First-principles data

At the GFN1-xTB (tight binding) level, TaRu7 (Fm-3m) shows a bulk modulus K of 244 GPa.
At the PET-OMat-S (machine-learned potential) level, ZrVFe3Co (R3m) shows a formation enthalpy of -0.16 eV atom⁻¹.
According to WC, ScP (P6₃/mmc) has a computed Eg of 0.00 eV. In the lab, ScP (Fm-3m) shows a band gap of 1.1 eV (p to d gap).
According to LAK, Tl₂BeGeTe₄ (I4̄2m) (I4̄2m configuration, 33% heteroatomic pairs) has a density of electronic states g(E) within roughly 0.4 eV on either side of the Fermi level of 0.247 states/eV per atom.
According to PET-OMat-S (machine-learned potential), CdGaAsSe (R3m) (on the lattice of CdGaSbSe) has a Voigt–Reuss–Hill shear modulus of 22.56 GPa, a Young's modulus E in the Hill approximation of 52.91 GPa, a C11 of 55.53 GPa, a C12 of 10.18 GPa, a C13 of 10.10 GPa and a C33 of 72.35 GPa.
At the r2SCAN level, Zn₃Cd₂MgS₆ (P3m1) (biaxially strained by -1% in the (112̄0) plane) shows an electron band mass of 0.20 m₀.
According to HSE06, Pb₄S₃Te (Amm2) has a computed Eg of 0.86 eV.
At the HSE06 level, argyrodite Li₆PO₅Cl shows a volume per atom of 10.6 Å^3/atom.
According to r2SCAN+rVV10, MoTi₂S₂Se₄ (P3m1) has a crystallographic density Dx of 4.931 g/cm3, a mean distance to the closest neighbouring atom of 2.511 angstrom, a unit-cell parameter a of 3.368 angstrom, a lattice parameter c of 19.60 angstrom and a mean bond length between the Ti site and its 6 nearest neighbours of 2.539 angstrom.
At the SCAN level, ScC₃O₆H₃ (R3m) (remark: doubtful) shows a hole conductivity effective mass (directional harmonic mean) of 1.496 m₀.
According to r2SCAN+D3(BJ), C₁₄H₁₄F₂N₂OZn (P1̄) has an electron band mass of 2.95 m₀.
According to r2SCAN+rVV10, PbSi₉C₂ (P3m1) has a computed Eg of 0.00 eV.
According to r2SCAN, Al₆GaNAs₆ (Cm) has a hole conductivity effective mass (directional harmonic mean) of 0.371 m₀.
At the r2SCAN+D3(BJ) level, TaMo2S3Se3 (Cm) (+1% biaxial strain in the (001) plane) shows a density of electronic states g(E) within roughly 0.2 eV on either side of the Fermi level of 0.317 states/eV per atom, a total energy per atom referenced to zero strain of 1.313 meV per atom and an avg. in-plane stress (+ = tension) of 1.215 GPa.
At the r2SCAN level, anti-CdI2-type Ti₂O (uniaxially strained by -3% along [11̄00]) shows a mean strain normal to the load axis of 0.786 %.
According to r2SCAN, Zn₃HgS₄ (P3m1) (biaxially strained by +1% in the (0001) plane) has a volume per atom of 21.3 Å^3/atom.
At the r2SCAN level, Pt₂Fe₂Zr₄SbAs₃ (C2) (biaxially strained by -1.5% in the (100) plane) (remark: doubtful) shows an electron band mass of 0.62 m₀.
According to HSE06, InAuGeSe₄ (I4̄) has an electron band mass of 0.13 m₀.
According to r2SCAN+D4, C₁₃H₁₂N₂O₂ (P1̄) (ε_biax = +2.4% in the (001) plane, all other strains zero) has a computed Eg of 2.57 eV.
According to r2SCAN, CdSnAsSb (Cc) (-1% uniaxial strain along [001]) has a distance from As to its farthest first-shell neighbor of 2.665 angstrom and a mean strain normal to the load axis of 0.284 %.
According to r2SCAN, Cd₂Mg₂S₂SeTe (Amm2) has a crystallographic density Dx of 4.148 g/cm3, a mean distance to the closest neighbouring atom of 2.543 angstrom, a unit-cell parameter a of 4.282 angstrom, a lattice constant b of 8.518 angstrom, a lattice parameter c of 11.95 angstrom and a mean bond length between the Mg site and its 4 nearest neighbours of 2.570 angstrom.
According to r2SCAN, SnPbO₃ (P4mm) has an electron band mass of 0.28 m₀.
According to SevenNet-0 (machine-learned potential), Bi₂Ti₂Sr₂OF₂ (I4/mmm) has a formation enthalpy of -2.12 eV atom⁻¹.
According to HSE06, Ti₂ScLiO₆ (R3) has a computed Eg of 4.97 eV.